First-principles data

r²SCAN predicts that a (010)-oriented surface of RbZn2(HPO4)(PO4) (P-1, #2) (H-terminated, with ZnO2 beneath, from the bulk band edges) has an electron affinity of 1.86 eV.